First-principles data

Task: estimate the r2SCAN on HSE06 geometries result for Te on Si's site in diamond cubic Si in Fd-3m (charge +1, spin 1/2, about Td symmetry, nucleus: Si with 4 Si at 2.35 to 2.36 Å, 5.76 Å from the atom with the most spin, mean of 12 alike) (remark: probably depends on the cell's size; sensitive to the k-mesh; the isotropic part lacks core polarization).
Answer: isotropic hyperfine constant a(²⁹Si) -16.1 MHz and axial spin-dipolar term b of the ²⁹Si A-tensor (A∥ = a_iso + 2b) -0.29 MHz

Q: What does r2SCAN on HSE06 geometries give for Mg on Si's site next to a vacancy of N in β-Si3N4 in P63/m (charge -2, spin 1/2, on the N site with 3 Si at a mean 1.73 Å, about Cs symmetry, nucleus: Si with 3 N at 1.78 Å, with the most spin) (remark: the isotropic part lacks core polarization)?
A: The isotropic hyperfine constant a(²⁹Si) is -849 MHz and the axial spin-dipolar term b of the ²⁹Si A-tensor (A∥ = a_iso + 2b) is -33.0 MHz.